Ni-site Zr at the [11̄0] symmetric tilt Σ3 (112) grain boundary in CsCl-type NiAl, solute replacing Ni at 2.4 Å from the GB plane, coverage of 1 atom per 0.80 nm²
functional: r²SCAN
remark: not checked against measurements
E_seg relative to a substitutional site in bulk NiAl (negative if bound): -0.15 eV